Computed values

crystal	space group	theory	average volume per atom [Å^3/atom]
Mg18Zn8WO27	R-3m	r²SCAN	9.6